Task: estimate the DFT-PBEsol result for Cd₂Mg₃STe₄ (#160).
Answer: average electron effective mass 0.18 mₑ

Q: What does DFT-PBEsol give for Cs3RbC4N4 (Fmm2)?
A: The average electron effective mass is 1.03 mₑ.